Simulation summary

Formula  Symmetry  Theory  Maximum integrated spin magnetization within an atomic sphere [μB]  Total energy of the lowest non-AM ordering minus that of the lowest AM ordering [meV per magnetic atom]
tetragonal CeCo₄B₄  P4₂/nmc  r2SCAN  0.83  -72